Bis(ethylcyclopentadienyl)ruthenium adsorbed on a full inhibitor layer of diethyl sulfide (bound by Et2S → C2H5S* + C2H5*; 2.5 per nm²), less one molecule per cell, on bare Ru(0001) (1.57 nm² cell, gas at 10 Pa) was studied in transition-state theory on optB88-vdW//r²SCAN+rVV10 (remark: not checked against measurements; the inhibitors move aside, over an unknown barrier; with estimated vibrations), where its log10 of the equilibrium fractional coverage by the intact molecule, ignoring reactions (250 °C) equals -3.6.
HfI4 adsorbed on a full inhibitor layer of trimethoxy(propyl)silane (bound by Si(nPr)(OMe)3 + H* → SiC5H13O2* + CH4O; 2.8 per nm²), less one molecule per cell, on amorphous SiO$_{2}$ with 4.1 OH/nm² (1.45 nm² surface unit cell, gas-phase pressure of 10 Pa) was studied in transition-state theory on rev-vdW-DF2//r²SCAN+rVV10 (remark: not checked against measurements; one patch of a glass that a learned potential made; the slab has a lower form; with estimated vibrations), where its log10 of the equilibrium fractional coverage by the intact molecule, ignoring reactions (250 °C) equals -3.1.
1-hexyne adsorbed on amorphous Si3N4 with 4.3 NH2 and 4.3 NH per nm² (1.16 nm² cell, gas at 10 Pa) was studied in transition-state theory on HSE06-D3(BJ)//r²SCAN+rVV10 (remark: not checked against measurements; one patch of a glass that a learned potential made; the slab has a lower form), where its log10 of the equilibrium fractional coverage by the intact molecule, ignoring reactions (250 °C) equals -5.4.
Within transition-state theory on rev-vdW-DF2//r²SCAN+rVV10, bis(ethylcyclopentadienyl)ruthenium adsorbed on a full inhibitor layer of 3-hexyne (bound by hexyne → C6H9* + ½ H2; 3.4 per nm²) on pristine W(110) (1.48 nm² surface unit cell, gas-phase pressure of 10 Pa) (remark: not checked against measurements; with estimated vibrations) is found to have a log10 of the equilibrium fractional coverage by the intact molecule, ignoring reactions (250 °C) of -8.7.